We ran ωB97M-V//ωB97X-D3(BJ) on the appearance of F⁺ from gaseous TiOF2 under electron impact (co-products: TiOF + 2 e⁻) (remark: not checked against measurements) and found that its E_th (thermochemical, 0 K) is 23.62 eV.

When an O vacancy with added F (charge +1; 2.6 Å into the amorphous InGaZnO4 from the interface; nearest its centre are F at 0.0 Å, Ga at 1.9 Å and In at 2.3 Å) in a stack of bilayer of a-HfO2 on top of a-InGaZnO4 is calculated with PBEsol on HSE06 geometries (remark: atoms' shifts narrowly missed their lab check; one small model of the interface; includes a wider rearrangement of the stack), the Ga 2p ΔBE due to the defect (initial state, single atom, r = 1.9 Å from the defect centre) is 0.60 eV, the In 3d ΔBE due to the defect (initial state, single atom, r = 2.3 Å from the defect centre) is 0.29 eV, the In 3d ΔBE due to the defect (initial state, single atom, r = 2.4 Å from the defect centre) is 0.38 eV, the O 1s ΔBE due to the defect (initial state, single atom, r = 2.7 Å from the defect centre) is 0.30 eV, the defect-induced initial-state O 1s binding-energy shift for one atom 2.8 Å from the defect center (lower-valued of 2 site types at that distance) is 0.24 eV and the initial-state contribution to the defect-induced O 1s binding-energy shift ΔE_B of an individual atom 2.8 Å from the defect center (algebraically higher of 2 distinct shifts at that distance) is 0.42 eV.